Compound; Space group; Functional; Shear sound speed (polycrystalline) [km s⁻¹]; Debye characteristic temperature from elastic data [K]
Sr3Co2RhIr3Ge6; F222; MACE-MPA-0 (machine-learned potential); 2.297; 283.6
monoclinic ordered Hf0.25Zr0.75O2; Pm; MACE-MPA-0 (machine-learned potential); 3.233; 493.4
monoclinic SrMg5Se2S4; C2; PET-OMAD-S (machine-learned potential); 3.474; 423.7
tetragonal ordered ScHf0.5Zr2.5N4; I4/mmm; PET-OMat-S (machine-learned potential); 4.533; 654.8
monoclinic HfZrO; P2/m; DFT (PBEsol); 3.235; 431.2
orthorhombic Zr6AlCrO2; Amm2; hybrid DFT (HSE06); 3.718; 480.3
monoclinic ordered Hf0.5Zr2.5PAs; Cm; PET-OMat-S (machine-learned potential); 2.482; 304.7
tetragonal Hf4Fe2PdPtSb4; I-4; PET-OMat-S (machine-learned potential); 2.468; 301.6
monoclinic Ni2CuAg5Al2; Pm; EAM (force field); 2.066; 277.9
monoclinic ordered MgGeP0.5Sb1.5; C2; DFT (PBEsol); 2.129; 232.5
CdMgZn4O6; Cm; MACE-MPA-0+D3(BJ) (machine-learned potential); 2.492; 358.5
Ta3SiGe5; C2; DFT (r2SCAN); 3.354; 440.1
monoclinic Mg6STe3Se2; C2/m; PET-OMat-S (machine-learned potential); 2.815; 325.0
orthorhombic In2GaBP4; Pmm2; DFT (PBEsol); 3.197; 389.8
CaPdMnGe2; I-4m2; DFT (PBEsol); 2.424; 308.6
orthorhombic CrRuPt4; Amm2; PET-OMat-S (machine-learned potential); 2.031; 276.8